{"formula": "hexagonal Cs3W2Cl9", "sg": "P63/mmc, #194", "xc": "r2SCAN+U+rVV10", "effective mass of electrons [m0]": 7.20}
{"formula": "monoclinic (NH4)2NaVF6", "sg": "C2/m, #12", "xc": "r2SCAN+U", "effective mass of electrons [m0]": 21.00}